When the gas-phase protolysis Ir(EtCp)(cod) + N2H4 → Ir(NH2NH)(cod) + EtCpH (EtCpH: 1-ethylcyclopentadiene, cod: 1,5-cyclooctadiene) is calculated with transition-state theory with Eckart tunneling on PBE0-D3(BJ)//ωB97X-D3(BJ) (remark: the same calculation in ωB97M-V missed its lab check on rates), the log10(k_∞/cm³ molecule⁻¹ s⁻¹) at 100 °C is -31.4, the log10(k_∞/cm³ molecule⁻¹ s⁻¹) at 200 °C is -27.9, the log10(k_∞/cm³ molecule⁻¹ s⁻¹) at 300 °C is -25.6 and the log10(k_∞/cm³ molecule⁻¹ s⁻¹) at 400 °C is -23.9.